Calculated properties

| compound | symmetry | case | functional | remark | activation energy for net-transport (non-tracer) diffusion of Ti along the c axis at 300 °C [eV] | lg D of Ti parallel to c at 100 °C, mass-transport diffusivity rather than tracer diffusivity, D in cm² s⁻¹ | lg D of Ti parallel to c at 300 °C, mass-transport diffusivity rather than tracer diffusivity, D in cm² s⁻¹ | lg D of Ti parallel to c at 400 °C, mass-transport diffusivity rather than tracer diffusivity, D in cm² s⁻¹ |
|---|---|---|---|---|---|---|---|---|
| Al3Ti | I4/mmm | tI8 (D0_22) structure, exact stoichiometry | PBEsol + transition-state theory with r2SCAN vibrations | the same calculation in r2SCAN missed its lab check on diffusion in compounds; a lower path may exist | 5.11 | -67.5 | -43.5 | -36.8 |